formula  space group  system  method  remark  isotropic component of the aluminum-27 hyperfine interaction [MHz]  b(²⁷Al) = (A_∥ − A_iso)/2 [MHz]
sapphire (alumina)  -  vanadium dopant on an aluminum site, charge -1, spin 3/2, about C3 symmetry, nucleus: Al with 6 O at 1.80 to 2.00 Å, 3.23 Å from the atom with the most spin, mean of 3 alike  r²SCAN on HSE06 geometries  the isotropic part lacks core polarization  4.00  0.60
wurtzite AlN  P63mc  Fe on Al's site, charge +1, spin 2, about C3v symmetry, nucleus: Al with 4 N at 1.89 to 1.90 Å, 4.36 Å from the atom with the most spin, mean of 3 alike  PBEsol on HSE06 geometries  the isotropic part lacks core polarization  0.08  0.24